First-principles data

In2AuAgO4 (P-6m2)
functional: r2SCAN
number of electrons in occupied 5p states per In atom: 0.7
occupied In 5p band centre relative to E_F: -4.88 eV
number of electrons in occupied 2p states per O atom: 4.9
occupied O 2p band centre relative to E_F: -4.28 eV

Ga2AgMg2 (C2/m)
functional: r2SCAN
number of electrons in occupied 4d states per Ag atom: 9.8
occupied Ag 4d band centre relative to E_F: -5.65 eV
number of electrons in occupied 4s states per Ga atom: 1.4
occupied Ga 4s band centre relative to E_F: -6.52 eV
number of electrons in occupied 4p states per Ga atom: 3.0
occupied Ga 4p band centre relative to E_F: -3.03 eV

TiNiO3 (P1)
functional: r2SCAN+U
number of electrons in occupied 3d states per Ni atom: 8.2
occupied Ni 3d band center relative to the valence band maximum: -3.11 eV
number of electrons in occupied 3d states per Ti atom: 1.9
occupied Ti 3d band center relative to the valence band maximum: -4.10 eV
number of electrons in occupied 2p states per O atom: 5.0
occupied O 2p band center relative to the valence band maximum: -3.52 eV

InCu2Sc (P63/mmc)
functional: r2SCAN
number of electrons in occupied 3d states per Sc atom: 2.0
occupied Sc 3d band centre relative to E_F: -2.30 eV
number of electrons in occupied 3d states per Cu atom: 9.7
occupied Cu 3d band centre relative to E_F: -3.70 eV
number of electrons in occupied 5s states per In atom: 1.2
occupied In 5s band centre relative to E_F: -6.61 eV

ZnIrRuGe (F-43m)
functional: r2SCAN
number of electrons in occupied 4s states per Ge atom: 1.4
occupied Ge 4s band centre relative to E_F: -10.05 eV
number of electrons in occupied 4p states per Ge atom: 2.9
occupied Ge 4p band centre relative to E_F: -4.96 eV

C5H4BrCl2CuN (C2/c)
functional: r2SCAN+rVV10
number of electrons in occupied 2p states per N atom: 3.6
occupied N 2p band center relative to the valence band maximum: -5.40 eV
number of electrons in occupied 1s states per H atom: 0.7
occupied H 1s band center relative to the valence band maximum: -6.12 eV
number of electrons in occupied 3d states per Cu atom: 9.3
occupied Cu 3d band center relative to the valence band maximum: -2.08 eV

NiVTe5 (Cmcm)
functional: r2SCAN+rVV10
number of electrons in occupied 3d states per Ni atom: 8.8
occupied Ni 3d band centre relative to E_F: -2.42 eV
number of electrons in occupied 3d states per V atom: 4.0
occupied V 3d band centre relative to E_F: -1.75 eV
number of electrons in occupied 5s states per Te atom: 1.9
occupied Te 5s band centre relative to E_F: -11.48 eV

HfVCr (Imma)
functional: r2SCAN
number of electrons in occupied 5d states per Hf atom: 3.1
occupied Hf 5d band centre relative to E_F: -1.39 eV
number of electrons in occupied 3d states per V atom: 3.9
occupied V 3d band centre relative to E_F: -1.17 eV
number of electrons in occupied 3d states per Cr atom: 5.1
occupied Cr 3d band centre relative to E_F: -1.68 eV

MoW2Se4S2 (P3m1)
functional: r2SCAN+rVV10
number of electrons in occupied 3p states per S atom: 4.3
occupied S 3p band center relative to the valence band maximum: -4.15 eV

AgGaAt4 (I-4)
functional: r2SCAN+rVV10
number of electrons in occupied 4d states per Ag atom: 9.9
occupied Ag 4d band center relative to the valence band maximum: -3.01 eV
number of electrons in occupied 4s states per Ga atom: 1.2
occupied Ga 4s band center relative to the valence band maximum: -6.45 eV
number of electrons in occupied 4p states per Ga atom: 1.8
occupied Ga 4p band center relative to the valence band maximum: -4.75 eV

Ir5Sc2Ge (Pbam)
functional: r2SCAN
number of electrons in occupied 4p states per Ge atom: 2.9
occupied Ge 4p band centre relative to E_F: -4.37 eV

Ag2PtRhBa8 (P2/m)
functional: r2SCAN
number of electrons in occupied 5p states per Ba atom: 6.0
occupied Ba 5p band centre relative to E_F: -14.39 eV
number of electrons in occupied 4d states per Rh atom: 9.1
occupied Rh 4d band centre relative to E_F: -1.82 eV
number of electrons in occupied 5d states per Pt atom: 9.5
occupied Pt 5d band centre relative to E_F: -3.03 eV

GaPt2Mg3Y3 (P-62m)
functional: r2SCAN
number of electrons in occupied 4d states per Y atom: 2.2
occupied Y 4d band centre relative to E_F: -2.21 eV
number of electrons in occupied 5d states per Pt atom: 9.1
occupied Pt 5d band centre relative to E_F: -3.40 eV
number of electrons in occupied 4s states per Ga atom: 1.5
occupied Ga 4s band centre relative to E_F: -6.60 eV

FeCs3S3 (Cmce)
functional: r2SCAN+rVV10
number of electrons in occupied 5p states per Cs atom: 6.0
occupied Cs 5p band center relative to the valence band maximum: -8.37 eV
number of electrons in occupied 3d states per Fe atom: 6.2
occupied Fe 3d band center relative to the valence band maximum: -3.53 eV
number of electrons in occupied 3p states per S atom: 5.1
occupied S 3p band center relative to the valence band maximum: -1.57 eV

KCu2F5 (Imma)
functional: r2SCAN+U
number of electrons in occupied 3p states per K atom: 6.0
occupied K 3p band center relative to the valence band maximum: -10.86 eV
number of electrons in occupied 3d states per Cu atom: 9.1
occupied Cu 3d band center relative to the valence band maximum: -3.34 eV
number of electrons in occupied 2p states per F atom: 5.7
occupied F 2p band center relative to the valence band maximum: -3.13 eV

Ca2CuZn (P4/mmm)
functional: r2SCAN
number of electrons in occupied 3d states per Cu atom: 9.9
occupied Cu 3d band centre relative to E_F: -2.75 eV
number of electrons in occupied 3d states per Zn atom: 10
occupied Zn 3d band centre relative to E_F: -7.22 eV

ZnP (P-1)
functional: r2SCAN
number of electrons in occupied 3d states per Zn atom: 10
occupied Zn 3d band centre relative to E_F: -7.83 eV
number of electrons in occupied 3p states per P atom: 4.2
occupied P 3p band centre relative to E_F: -4.03 eV

AcKCs2Cl6 (P21/c)
functional: r2SCAN+rVV10
number of electrons in occupied 5p states per Cs atom: 6.0
occupied Cs 5p band center relative to the valence band maximum: -5.58 eV
number of electrons in occupied 3p states per K atom: 6.0
occupied K 3p band center relative to the valence band maximum: -10.54 eV
number of electrons in occupied 6d states per Ac atom: 1.6
number of electrons in occupied 5f states per Ac atom: 0.5

Li2PbRh2O6 (C2/m)
functional: r2SCAN
number of electrons in occupied 2p states per O atom: 4.9
occupied O 2p band center relative to the valence band maximum: -3.92 eV

Rb2SeOF4 (Cmcm)
functional: r2SCAN
number of electrons in occupied 4p states per Rb atom: 6.0
occupied Rb 4p band center relative to the valence band maximum: -7.81 eV
number of electrons in occupied 4p states per Se atom: 2.0
occupied Se 4p band center relative to the valence band maximum: -4.52 eV
number of electrons in occupied 2p states per O atom: 4.8
occupied O 2p band center relative to the valence band maximum: -1.46 eV

SrIrGa2 (Cmcm)
functional: r2SCAN
number of electrons in occupied 5d states per Ir atom: 8.2
occupied Ir 5d band centre relative to E_F: -2.60 eV
number of electrons in occupied 4s states per Ga atom: 1.2
occupied Ga 4s band centre relative to E_F: -6.51 eV
number of electrons in occupied 4p states per Ga atom: 2.3
occupied Ga 4p band centre relative to E_F: -2.99 eV

UY2As3 (I4/mmm)
functional: r2SCAN
number of electrons in occupied 4p states per As atom: 3.8
occupied As 4p band centre relative to E_F: -2.71 eV

SnFeMn6N2 (P4/mmm)
functional: r2SCAN
number of electrons in occupied 3d states per Mn atom: 5.6
occupied Mn 3d band centre relative to E_F: -2.86 eV
number of electrons in occupied 3d states per Fe atom: 6.7
occupied Fe 3d band centre relative to E_F: -2.41 eV
number of electrons in occupied 5s states per Sn atom: 1.6
occupied Sn 5s band centre relative to E_F: -8.51 eV

MnLaFrTe3 (Cmcm)
functional: r2SCAN+rVV10
number of electrons in occupied 5d states per La atom: 1.9
number of electrons in occupied 4f states per La atom: 0.2
occupied La 4f band center relative to the valence band maximum: -0.74 eV
number of electrons in occupied 3d states per Mn atom: 5.4
occupied Mn 3d band center relative to the valence band maximum: -2.80 eV
number of electrons in occupied 5s states per Te atom: 1.8